ScHf2Cr9 [R-3m] by MACE-MPA-0 (machine-learned potential) → lowest optical phonon at the zone centre (negative if imaginary) 100.8 cm⁻¹
HfPo [P6_3/mmc] by HISS → lowest optical phonon at the zone centre (negative if imaginary) 75.05 cm⁻¹
Ca3HgO [Pm-3m] by PET-OMat-S (machine-learned potential) → lowest optical phonon at the zone centre (negative if imaginary) 68.59 cm⁻¹
LaIrPb2 [Cmcm] by PBEsol → lowest optical phonon at the zone centre (negative if imaginary) -43.89 cm⁻¹
NbW8 [I4/mmm] by GFN1-xTB (tight binding) → lowest optical phonon at the zone centre (negative if imaginary) 89.01 cm⁻¹
ZnCd3Ta2Pd18 [I4mm] by PET-OMAD-S (machine-learned potential) → lowest optical phonon at the zone centre (negative if imaginary) 61.74 cm⁻¹
Zn2GaSn [Pmma] by PBEsol → lowest optical phonon at the zone centre (negative if imaginary) -35.59 cm⁻¹
hexagonal La2O2S [P-3m1], (0001) plane strained biaxially by +3% by LDA → lowest optical phonon at the zone centre (negative if imaginary) 107.8 cm⁻¹